DFT results

Calculations on a vacancy–Ge defect pair (V$_{\mathrm{O}}$–Ge$_{\mathrm{Zr}}$) in monoclinic zirconium(IV) oxide (charge -1, spin 1/2, on the O site with 3 Zr at a mean 2.09 Å, about C1 symmetry, nucleus: O with 3 Zr at 2.07 to 2.13 Å, 2.69 Å from the atom with the most spin) with HSE06 yield a net p spin on the atom (in its PAW sphere) of 0.016 electrons. With HSE06, we obtain for a H–Ca defect pair (H$_{\mathrm{i}}$–Ca$_{\mathrm{Al}}$) in α-aluminum(III) oxide [R-3c] (charge -1, spin 1/2, about C1 symmetry, nucleus: O with 3 Al at 1.81 to 1.93 Å, 1 H at 1.98 Å and 1 Ca at 2.08 Å, 1.98 Å from the atom with the most spin) (remark: this charge is never the stable one) a net p spin on the atom (in its PAW sphere) of 0.043 electrons. Calculations on a Cd–As defect pair (Cd$_{\mathrm{Ga}}$–As$_{\mathrm{N}}$) in wurtzite gallium mononitride [P6$_3$mc] (charge 0, spin 1/2, about Cs symmetry, nucleus: N with 3 Ga at 1.90 to 1.92 Å and 1 Cd at 2.12 Å, 3.47 Å from the atom with the most spin, mean of 3 alike) with HSE06 yield a net p spin on the atom (in its PAW sphere) of 0.049 electrons. Calculations on La on Hf's site in HfO2 [Pca21] (charge 0, spin 1/2, about C1 symmetry, nucleus: O with 1 O at 2.08 Å, 2 Hf at 2.09 to 2.10 Å and 1 La at 2.32 Å, with the most spin) with HSE06 (remark: a lower, rearranged state exists; the electron may be partly the host's own) yield a net p spin on the atom (in its PAW sphere) of 0.459 electrons. Calculations on Ga on In's site next to Ga on In's site in bixbyite In2O3 [Ia-3] (charge +1, spin 1/2, on the In site with 6 O at a mean 2.18 Å and the In site with 6 O at a mean 2.19 Å, about C1 symmetry, nucleus: O with 1 Ga at 2.08 Å and 2 In at 2.19 to 2.31 Å, with the most spin) with HSE06 yield a net p spin on the atom (in its PAW sphere) of 0.677 electrons. With HSE06, we obtain for Zr on Al's site next to a vacancy of N in wurtzite AlN [P63mc] (charge 0, spin 1, about Cs symmetry, nucleus: N with 4 Al at 1.88 to 1.92 Å, 3.64 Å from the atom with the most spin, mean of 2 alike) a net p spin on the atom (in its PAW sphere) of 0.026 electrons. With HSE06, we obtain for a Cu–Zr defect pair (Cu$_{\mathrm{i}}$–Zr$_{\mathrm{Si}}$) in α-quartz silicon(IV) oxide (charge +2, spin 1/2, about C1 symmetry, nucleus: O with 1 Si at 1.65 Å, 1 Zr at 2.03 Å and 1 Cu at 2.05 Å, 2.05 Å from the atom with the most spin) a net p spin on the atom (in its PAW sphere) of 0.052 electrons. Calculations on O on N's site next to Si on B's site in BN [F-43m] (charge +1, spin 1/2, about Cs symmetry, nucleus: N with 3 B at 1.56 to 1.57 Å and 1 Si at 1.69 Å, 3.09 Å from the atom with the most spin, mean of 2 alike) with HSE06 (remark: this charge is never the stable one) yield a net p spin on the atom (in its PAW sphere) of 0.008 electrons. With HSE06, we obtain for a N–N defect pair (N$_{\mathrm{O}}$–N$_{\mathrm{O}}$) in rutile germanium(IV) oxide (charge 0, spin 1, about C2h symmetry, nucleus: O with 3 Ge at 1.88 to 1.91 Å, 2.68 Å from the atom with the most spin, mean of 4 alike) a net p spin on the atom (in its PAW sphere) of 0.025 electrons. With HSE06, we obtain for a vacancy–Y defect pair (V$_{\mathrm{O}}$–Y$_{\mathrm{Zr}}$) in hafnium zirconate [Pc] (polar orthorhombic phase, Hf and Zr in alternate (001) planes, charge +2, spin 1/2, on the O site with 1 Hf and 2 Zr at a mean 2.11 Å, about C1 symmetry, nucleus: O with 2 Hf at 2.03 to 2.19 Å and 1 Zr at 2.15 Å, 4.97 Å from the atom with the most spin) a net p spin on the atom (in its PAW sphere) of 0.018 electrons. Calculations on S at the O position in beta-gallium sesquioxide [C2/m] (charge +1, spin 1/2, on the O site with 3 Ga at a mean 1.91 Å, about C1 symmetry, nucleus: O with 3 Ga at 1.87 to 2.06 Å, 2.54 Å from the atom with the most spin) with HSE06 (remark: this charge is never the stable one) yield a net p spin on the atom (in its PAW sphere) of 0.224 electrons. With HSE06, we obtain for a N–N defect pair (N$_{\mathrm{O}}$–N$_{\mathrm{O}}$) in hafnon (hafnium(IV) silicate) (charge -1, spin 1/2, about C1 symmetry, nucleus: N with 1 Si at 1.65 Å and 2 Hf at 2.03 to 2.19 Å, part of the defect, 2.74 Å from the atom with the most spin) (remark: this charge is never the stable one) a net p spin on the atom (in its PAW sphere) of 0.104 electrons. With HSE06, we obtain for Co at the Ti position in anatase titanium(IV) oxide (charge 0, spin 1/2, about C2v symmetry, nucleus: O with 1 Co at 1.77 Å and 2 Ti at 2.00 Å, 1.77 Å from the atom with the most spin) (remark: a lower, rearranged state exists) a net p spin on the atom (in its PAW sphere) of 0.108 electrons. Calculations on a Rh interstitial in beta-trisilicon tetranitride [P6$_3$/m] (charge 0, spin 1/2, about C1 symmetry, nucleus: N with 3 Si at 1.75 to 1.76 Å and 1 Rh at 2.41 Å, 2.41 Å from the atom with the most spin) with HSE06 yield a net p spin on the atom (in its PAW sphere) of 0.036 electrons. Calculations on a Ge–Ge defect pair (Ge$_{\mathrm{La}}$–Ge$_{\mathrm{La}}$) in hexagonal lanthanum sesquioxide [P-3m1] (charge -1, spin 1/2, about C1 symmetry, nucleus: O with 1 Ge at 1.82 Å and 3 La at 2.51 to 2.74 Å, 1.82 Å from the atom with the most spin) with HSE06 (remark: this charge is never the stable one) yield a net p spin on the atom (in its PAW sphere) of 0.088 electrons. With HSE06, we obtain for Mg on Ti's site next to a vacancy of O in tetragonal SrTiO3 [I4/mcm] (charge +1, spin 1/2, on the O site with 4 Sr and 2 Ti at a mean 2.49 Å, about C1 symmetry, nucleus: Ti with 5 O at 1.76 to 1.95 Å, 1.94 Å from the atom with the most spin) (remark: this charge is never the stable one; some of the distortion may be the host's own) a net p spin on the atom (in its PAW sphere) of -0.004 electrons and a net d spin on the atom (in its PAW sphere) of -0.038 electrons. With HSE06, we obtain for O on P's site next to O on P's site in zinc-blende InP [F-43m] (charge +1, spin 1/2, about Cs symmetry, nucleus: O with 4 In at 2.27 to 2.43 Å, part of the defect, 2.43 Å from the atom with the most spin) (remark: this charge is never the stable one) a net p spin on the atom (in its PAW sphere) of 0.046 electrons. Calculations on a N–Ga defect pair (N$_{\mathrm{O}}$–Ga$_{\mathrm{Zn}}$) in wurtzite zinc monoxide [P6$_3$mc] (charge +1, spin 1/2, about Cs symmetry, nucleus: N with 1 Ga at 1.89 Å and 3 Zn at 1.99 to 2.15 Å, part of the defect and with the most spin) with HSE06 yield a net p spin on the atom (in its PAW sphere) of 0.465 electrons.